Simulation summary

hydroxylated (1-102) surface of α-Al2O3 with OH coverages of 4.1 nm⁻² (terminal) and 4.1 nm⁻² (bridging), surface Al atom (bonded to 5 O, and to Cl of the adsorbate; 1.6 Å below the adsorbate-free surface's top heavy atom) beside reacted SiCl4 (split into Cl3Si (on O) and Cl (on Al)), surface coverage 0.82 nm⁻² by r2SCAN on r2SCAN+rVV10 geometries (remark: other products may be lower) → ground-state Bader charge of Al 2.50 e, Bader charge of Al with the core hole (hole charge included) 2.87 e
non-crystalline Ga-Zn oxide of metal composition Ga:Zn = 5:1, O atom (bonded to 2 Ga and 1 Zn; 3.67 Å from the defect) at an O vacancy (charge +2; the missing O was bonded to 2 Ga and 1 Zn; nearest metals Zn at 2.1 Å, Ga at 2.4 Å, Ga at 2.6 Å, Ga at 2.9 Å and Ga at 3.2 Å) by LAK on r2SCAN geometries (remark: such values missed their lab check; a learned potential made the glass) → ¹⁷O quadrupole coupling constant (C_Q) -4.20 MHz
Si(CH2Cl)(CH3)2-OSiH3 cluster (model of a silylated oxide or low-k film) undergoing Si-O bond scission by H3O⁺ acid hydrolysis in water, 3 additional explicit water molecules, 1 M etchant, direct pathway without adduct formation by ωB97M-V/SMD//B3LYP-D4 (remark: this method missed its lab check; probably too high, as the hydronium must stay beside the bond) → Eel(reactant complex) − Eel(separated reactants) -31.4 kJ mol⁻¹, electronic energy of the transition state relative to the separated reactants (Si-O forms, Si-O breaks and H transfer) 50.8 kJ/mol, electronic energy of the exit-channel complex relative to the separated-reactant asymptote -9.7 kJ mol⁻¹
Al(dmap)Cl2 adsorbed on Al-terminated Ni2Al3(10-11), dmap: 1-dimethylamino-2-propoxide by detailed balance with unit sticking on r2SCAN+rVV10//rev-vdW-DF2 (remark: the same calculation in rev-vdW-DF2 missed its lab check on binding energies) → log10 k_des(200 °C) in s⁻¹ -4.6, log10 k_des(300 °C) in s⁻¹ -0.7, log10 k_des(400 °C) in s⁻¹ 2.0
amorphous SiO2 on amorphous InGaZnO4 (model 2), Zn atom (bonded to 3 O at 1.89 to 1.97 Å and 1 F at 2.14 Å; bonded to the added F; 4.2 Å into the amorphous InGaZnO4 from the interface) at an O vacancy with added F (charge +1; 3.5 Å into the amorphous InGaZnO4 from the interface) in a stack by r2SCAN ΔSCF on HSE06 geometries (remark: atoms' shifts narrowly missed their lab check; one small model of the interface) → ΔBE(Zn 2p) vs. the interior mean of defect-free amorphous InGaZnO4 0.90 eV
W(110) (clean surface), Ti atom (in I3Ti; bonded to 3 I, and to 4 W of the surface) of reacted TiI4 (split into I3Ti (on W) and I (on W)), surface coverage 0.88 nm⁻² by PBEsol ΔSCF on r2SCAN+rVV10 geometries (remark: its lab check passed, but had no case like this; its calibration, in a metal, may not carry over; other products may be lower; less sure for a transition metal in a compound) → BE(Ti 2p3/2) relative to the Fermi edge with single-line experimental calibration 454.07 eV
GaN (gallium mononitride), (B_{Ga} + V_{Ga}) complex, charge -1, C1 symmetry, local vibrational mode: the 5th highest of 6 found about its light atoms, in a phonon gap by r2SCAN meta-GGA (remark: its lab check passed, but had no case like this) → ω_harm 445 cm-1, harmonic LVM frequency for ¹⁰B instead of ¹¹B at the defect B site 449 cm-1
Ru(Me-amd)2(CO)2 adsorbed on Ru(0001) precovered with 5.7 CO per nm², 1.59 nm² cell, Me-amd: N,N'-dimethylacetamidinate by rev-vdW-DF2 → net QTAIM charge on the adsorbate -0.49 e, work function change upon adsorption, ΔΦ -0.99 eV, upper end of the adsorbate's harmonic vibrational spectrum 3095 cm-1
cubic BN, Cu at the B position, charge 0, spin 1, about C2v symmetry, nucleus: Cu with 4 N at 1.79 to 1.82 Å, part of the defect and with the most spin by HSE06 hybrid DFT → N↑ − N↓ in the atom's Voronoi cell 0.805 electrons, s contribution to the site's PAW-sphere spin magnetisation -0.007 electrons, p-orbital spin population in the atom's PAW sphere 0.071 electrons, d contribution to the site's PAW-sphere spin magnetisation 0.697 electrons
4H-SiC [P63mc], B on C's site next to interstitial H, on the quasi-cubic site of C, net spin 1 μB at charge -1 and 0 μB at charge -2 by DD-r2SCAN (remark: one charge is never the lowest (negative U); the pair isn't bound at some charges; such values missed their lab check) → reorganization energy in charge state -1, from the optimized geometry of charge state -2 0.96 eV
GaP (gallium monophosphide), (O_{P} + Si_{Ga}) complex, charge +1, spin 1/2, about Cs symmetry, nucleus: P with 4 Ga at 2.33 to 2.38 Å, 2.33 Å from the atom with the most spin, mean of 2 alike by HSE06 hybrid DFT (remark: this charge is never the stable one) → N↑ − N↓ in the atom's Voronoi cell 0.034 electrons, s contribution to the site's PAW-sphere spin magnetisation 0.002 electrons, p-orbital spin population in the atom's PAW sphere 0.011 electrons, d contribution to the site's PAW-sphere spin magnetisation 0.003 electrons
(101) surface of α-cristobalite SiO2 with a single-silanol density of 4.9 nm⁻², surface O atom (bonded to H and Si, and to Al of the adsorbate; level with the adsorbate-free surface's top heavy atom) beside the adsorbed product of the step O-AlEt2* → O-Al(CH2CH2)* + C2H6 (earlier: AlEt3 monomer binds at O-H and loses Et as C2H6), surface coverage 0.61 nm⁻² by r2SCAN+rVV10 (remark: the product may have lower forms) → O–H bond length 0.97 Å, O–Si bond length 1.69 Å, substrate–adsorbate bond distance d(O–Al) 1.95 Å